## OH-terminated amorphous HfO2 (6.7 OH nm⁻²), reaction O-H* + HfCp(OMe)3 → O-Hf(C5H5)(OMe)2* + MeOH (HfCp(OMe)3 = (cyclopentadienyl)trimethoxohafnium) at a full inhibitor layer of aniline (bound by aniline + OH* → C6H6N* + H2O; 4.2 per nm²), 10 Pa gas pressure, 1.19 nm² cell
transition-state theory on optB88-vdW//r2SCAN+rVV10 results
remark: not checked against measurements; a surface atom is drawn up, over an unknown barrier; an unconfirmed saddle; one patch of a glass that a learned potential made; with estimated vibrations
log10 of the rate constant of the reaction from the adsorbed state in s⁻¹ (250 °C): -11.8